| Crystal | Space group | System | Theory | Remark | Result |
|---|---|---|---|---|---|
| BN (boron nitride) | #216 | nearest-neighbor H_i–S_N pair, charge 0, atom: S with 4 B at 1.77 to 2.00 Å, part of the defect | r2SCAN ΔSCF | such values missed their lab check, which had only other elements | S 2p core-level shift with respect to S_N in the +1 charge state -1.67 eV; initial-state contribution to the S 2p core-level shift relative to substitutional S on the N site in charge state +1 -1.63 eV; final-state contribution to the S 2p core-level shift relative to S on the N site in charge state +1 -0.04 eV |
| Ge (germanium) | - | nearest-neighbor Sb_Ge–S_Ge pair, at the measured lattice, charge +1, atom: S with 3 Ge at 2.39 Å, part of the defect | PBEsol ΔSCF on r2SCAN geometries | such values missed their lab check, which had only other elements; one k-point can split like atoms by about 0.3 eV; less sure, as charge may have moved towards the hole | S 2p core-level shift with respect to S_Ge in the 0 charge state 0.09 eV |
| a-Al2O3 on monolayer MoS2 | - | S atom (bonded to 3 Mo at 2.35 to 2.36 Å; 3.1 Å from the defect's centre; 1.5 Å into the monolayer MoS2 from the other interface) at an S vacancy (charge 0; 1.6 Å into the monolayer MoS2 from the interface) in a stack | PBEsol ΔSCF on HSE06+D3(BJ) geometries | atoms' shifts narrowly missed their lab check; one small model of the interface | S 2p binding energy shift with respect to the same atom without the defect -0.05 eV; initial-state contribution to the S 2p core-level shift relative to the same atom without the defect -0.10 eV; ΔEB^final(S 2p), screening term only, vs. the same atom without the defect 0.05 eV |
| zinc-blende ZnS | F-43m | vacancy of S next to a vacancy of Zn, charge 0, atom: S with 3 Zn at 2.25 to 2.27 Å, 2.2 Å from the defect | PBEsol ΔSCF on r2SCAN geometries | such values missed their lab check, which had only other elements | S 2p core-electron binding energy shift (ΔCEBE) relative to the pristine lattice -0.85 eV |
| 4H-SiC | P63mc | S on C's site next to interstitial H, 4H polytype, charge +1, on the C site with 4 Si at 1.89 Å, atom: S with 4 Si at 2.17 to 2.34 Å, part of the defect | HSE06 ΔSCF on r2SCAN geometries | such values missed their lab check, which had only other elements | S 2p core-level shift with respect to S_C in the +2 charge state -0.83 eV |
| InP (indium phosphide) | - | nearest-neighbor H_i–S_P pair, charge 0, atom: S with 4 In at 2.58 to 3.20 Å, part of the defect | r2SCAN ΔSCF | such values missed their lab check, which had only other elements; one k-point can split like atoms by about 0.3 eV | S 2p core-level shift with respect to S_P in the +1 charge state -0.58 eV; initial-state contribution to the S 2p core-level shift relative to substitutional S on the P site in charge state +1 -0.60 eV; final-state contribution to the S 2p core-level shift relative to S on the P site in charge state +1 0.02 eV |